formula  space group  functional  remark  energy relative to the composition-weighted average of PtAu and NiAu in their R-3m forms [meV per atom]
Au4PtNi3  R-3m, #166  LDA  doubtful: it includes the strain energy of another functional's geometry  -2.734